{"compound": "the reaction WO2* → WO* + O* on Si-terminated tetragonal WSi2(112) precovered with 12.1 O per nm²", "system": "1.24 nm² cell", "method": "r2SCAN+rVV10//rev-vdW-DF2", "remark": "the same calculation in rev-vdW-DF2 missed its lab check on clean surfaces' barriers; the surface itself rearranges; the layer rearranges into a higher form than its reference, and a lower one may exist; may include a further rebuilding of the surface; no saddle, and the path may rise further", "energy of the proposed path's top above the separately adsorbed products [eV]": 0.54}
{"compound": "the reaction SiH3CH3* → SiH2CH3* + H* on Si-terminated NbSi2(10-12) precovered with 9.1 Cl per nm²", "system": "1.53 nm² cell", "method": "rev-vdW-DF2", "remark": "this method missed its lab check on clean surfaces' barriers; the surface itself rearranges; the layer rearranges into a higher form than its reference, and a lower one may exist; the layer rearranges into a lower form than its reference; the layer has a lower arrangement that the search missed; the search may have missed a lower arrangement of the layer; may include a further rebuilding of the surface; the barrier may be far too high, as the top wasn't joined to the reactant; getting through the layer probably has a higher barrier; no saddle, as the path falls straight to the products", "energy of the proposed path's top above the separately adsorbed products [eV]": 0.32}
{"compound": "elementary step Al(CH₃)₃* → Al(CH₃)₂* + CH₃* on CoAl(110) (Al/Co termination) precovered with 6.6 CO per nm²", "system": "A = 0.91 nm²", "method": "rev-vdW-DF2", "remark": "this method missed its lab check on clean surfaces' barriers; the layer rearranges into a higher form than its reference, and a lower one may exist; no saddle, as the path falls straight to the products; DFT didn't follow the whole path; the top lies below the separated reactants or products", "energy of the proposed path's top above the separately adsorbed products [eV]": 1.05, "energy of the proposed path's top relative to the gas-phase reactant [eV]": -0.66}
{"compound": "SiH₃Cl* → SiH₂Cl* + H* on NiSi(111) (Ni/Si-terminated) with 1.3 nm⁻² of preadsorbed N,N'-diisopropylacetamidinate", "system": "1.54 nm² cell, iPr-amd: N,N'-diisopropylacetamidinate", "method": "RPBE//rev-vdW-DF2", "remark": "getting through the layer probably has a higher barrier; no saddle, as the path falls straight to the products", "energy of the proposed path's top above the separately adsorbed products [eV]": 1.70, "energy of the proposed path's top relative to the gas-phase reactant [eV]": 1.16}
{"compound": "H₂O₂* → 2 OH* step on Mo(110) bearing an adlayer of 1.8 CH₂CHCHCH₂/nm²", "system": "A = 1.12 nm²", "method": "RPBE//rev-vdW-DF2", "remark": "the layer has a lower arrangement that the search missed; a lower path, on which other bonds change too, may exist; no saddle, as the path falls straight to the products; a reactant or product has no intact minimum", "energy of the proposed path's top above the separately adsorbed products [eV]": 4.78, "energy of the proposed path's top relative to the gas-phase reactant [eV]": -0.15}